Computed values

[r2SCAN meta-GGA] Sc₃IrO (R3̄c) (remark: metallic, and in good metals electrons carry most of the heat): B/G = 2.64, speed of sound (longitudinal) = 5.32 km s⁻¹, transverse sound velocity = 2.67 km s⁻¹, Debye sound velocity v_D = 3.00 km s⁻¹, Debye temp. = 353 K, amorphous limit of the lattice thermal conductivity = 0.93 W/m-K
[r²SCAN+U] Ruddlesden–Popper Sr₂FeO₃F: B/G = 2.13, speed of sound (longitudinal) = 5.94 km s⁻¹, transverse sound velocity = 3.19 km s⁻¹, Debye sound velocity v_D = 3.56 km s⁻¹, Debye temp. = 440 K, amorphous limit of the lattice thermal conductivity = 1.2 W/m-K
[r2SCAN meta-GGA] CaLaAu3 (Cmcm) (remark: metallic, and in good metals electrons carry most of the heat): B/G = 5.07, speed of sound (longitudinal) = 2.87 km s⁻¹, transverse sound velocity = 1.13 km s⁻¹, Debye sound velocity v_D = 1.28 km s⁻¹, Debye temp. = 131 K, amorphous limit of the lattice thermal conductivity = 0.34 W/m-K
[r2SCAN meta-GGA] Cs₄Zn₃F₁₀ (Cmce): B/G = 2.39, speed of sound (longitudinal) = 3.50 km s⁻¹, transverse sound velocity = 1.81 km s⁻¹, Debye sound velocity v_D = 2.03 km s⁻¹, Debye temp. = 229 K, amorphous limit of the lattice thermal conductivity = 0.57 W/m-K